Q: What does r2SCAN+rVV10 shifted to the HSE06 gap give for In₂Se₅ (I4/m)?
A: The computed absorption onset relative to the band gap is 0.21 eV, the direct absorption edge (α = 10 μm⁻¹) is 2.43 eV, the linear absorption coefficient (direct transitions, 589 nm) is 0.00 per μm and the ideal solar cell efficiency η (thickness L = 0.5 μm, direct absorption) is 17.0 %.

Task: estimate the r2SCAN+rVV10 shifted to the HSE06 gap result for In4Se3S (Pmn21).
Answer: computed absorption onset relative to the band gap 0.65 eV, direct absorption edge (α = 10 μm⁻¹) 2.24 eV, linear absorption coefficient (direct transitions, 589 nm) 2.1 per μm and ideal solar cell efficiency η (thickness L = 0.5 μm, direct absorption) 14.8 %

Task: estimate the r2SCAN+U shifted to the HSE06 gap result for Fe2CrO5 (C2/c).
Answer: computed absorption onset relative to the band gap 0.11 eV, direct absorption edge (α = 10 μm⁻¹) 2.23 eV, linear absorption coefficient (direct transitions, 589 nm) 1.7 per μm and ideal solar cell efficiency η (thickness L = 0.5 μm, direct absorption) 19.2 %

Q: What does r2SCAN shifted to the HSE06 gap give for K₂CmF₇ (C2/c)?
A: The computed absorption onset relative to the band gap is 0.01 eV, the direct absorption edge (α = 10 μm⁻¹) is 1.06 eV, the linear absorption coefficient (direct transitions, 589 nm) is 15 per μm and the ideal solar cell efficiency η (thickness L = 0.5 μm, direct absorption) is 31.1 %.

Q: What does r2SCAN+rVV10 shifted to the HSE06 gap give for Sr3Y2UP6 (C2/m)?
A: The computed absorption onset relative to the band gap is 0.06 eV, the direct absorption edge (α = 10 μm⁻¹) is 1.80 eV, the linear absorption coefficient (direct transitions, 589 nm) is 31 per μm and the ideal solar cell efficiency η (thickness L = 0.5 μm, direct absorption) is 30.5 %.

Task: estimate the r2SCAN shifted to the HSE06 gap result for Hf₃Ni₄Bi₄ (I4̄2m).
Answer: computed absorption onset relative to the band gap 0.67 eV, direct absorption edge (α = 10 μm⁻¹) 1.42 eV, linear absorption coefficient (direct transitions, 589 nm) 54 per μm and ideal solar cell efficiency η (thickness L = 0.5 μm, direct absorption) 10.2 %

Q: What does r2SCAN+U+rVV10 shifted to the HSE06 gap give for CsCuMnBr₆ (P1)?
A: The computed absorption onset relative to the band gap is 0.08 eV, the direct absorption edge (α = 10 μm⁻¹) is 1.49 eV, the linear absorption coefficient (direct transitions, 589 nm) is 21 per μm and the ideal solar cell efficiency η (thickness L = 0.5 μm, direct absorption) is 31.0 %.

Q: What does r2SCAN+rVV10 shifted to the HSE06 gap give for PbAc₂I₂ (R3̄m)?
A: The computed absorption onset relative to the band gap is 0.15 eV, the direct absorption edge (α = 10 μm⁻¹) is 0.91 eV, the linear absorption coefficient (direct transitions, 589 nm) is 21 per μm and the ideal solar cell efficiency η (thickness L = 0.5 μm, direct absorption) is 21.3 %.

Q: What does r2SCAN shifted to the HSE06 gap give for RbLu2CuSeS3 (Cmcm)?
A: The computed absorption onset relative to the band gap is 0.47 eV, the direct absorption edge (α = 10 μm⁻¹) is 3.73 eV, the linear absorption coefficient (direct transitions, 589 nm) is 0.072 per μm and the ideal solar cell efficiency η (thickness L = 0.5 μm, direct absorption) is 9.7 %.

Task: estimate the r2SCAN+U shifted to the HSE06 gap result for BiCr₂TaO₈ (Cmmm).
Answer: computed absorption onset relative to the band gap 0.31 eV, direct absorption edge (α = 10 μm⁻¹) 2.40 eV, linear absorption coefficient (direct transitions, 589 nm) 2.9 per μm and ideal solar cell efficiency η (thickness L = 0.5 μm, direct absorption) 22.6 %

Q: What does r2SCAN shifted to the HSE06 gap give for BaCe2ZnS5 (I4/mcm)?
A: The computed absorption onset relative to the band gap is 0.08 eV, the direct absorption edge (α = 10 μm⁻¹) is 4.04 eV, the linear absorption coefficient (direct transitions, 589 nm) is 0.00 per μm and the ideal solar cell efficiency η (thickness L = 0.5 μm, direct absorption) is 14.9 %.

Q: What does r2SCAN+U+rVV10 shifted to the HSE06 gap give for Cs₂MoSCl₅ (I4mm)?
A: The computed absorption onset relative to the band gap is 0.14 eV, the direct absorption edge (α = 10 μm⁻¹) is 2.71 eV, the linear absorption coefficient (direct transitions, 589 nm) is 0.00 per μm and the ideal solar cell efficiency η (thickness L = 0.5 μm, direct absorption) is 14.7 %.

Task: estimate the r2SCAN+rVV10 shifted to the HSE06 gap result for Ag3BrCl4 (Cc).
Answer: computed absorption onset relative to the band gap 0.01 eV, direct absorption edge (α = 10 μm⁻¹) 0.53 eV, linear absorption coefficient (direct transitions, 589 nm) 27 per μm and ideal solar cell efficiency η (thickness L = 0.5 μm, direct absorption) 14.2 %

Task: estimate the r2SCAN+rVV10 shifted to the HSE06 gap result for K3La2AcTe6 (C2/m).
Answer: computed absorption onset relative to the band gap 0.51 eV, direct absorption edge (α = 10 μm⁻¹) 2.92 eV, linear absorption coefficient (direct transitions, 589 nm) 0.00 per μm and ideal solar cell efficiency η (thickness L = 0.5 μm, direct absorption) 5.7 %

Q: What does r2SCAN+rVV10 shifted to the HSE06 gap give for Cs₂CaEuSb₂ (P4̄m2)?
A: The computed absorption onset relative to the band gap is 0.09 eV, the direct absorption edge (α = 10 μm⁻¹) is 2.44 eV, the linear absorption coefficient (direct transitions, 589 nm) is 1.2 per μm and the ideal solar cell efficiency η (thickness L = 0.5 μm, direct absorption) is 20.0 %.

Q: What does r2SCAN+U shifted to the HSE06 gap give for Sr2CoRhO5 (Cmc21)?
A: The computed absorption onset relative to the band gap is 0.01 eV, the direct absorption edge (α = 10 μm⁻¹) is 2.25 eV, the linear absorption coefficient (direct transitions, 589 nm) is 0.00 per μm and the ideal solar cell efficiency η (thickness L = 0.5 μm, direct absorption) is 18.7 %.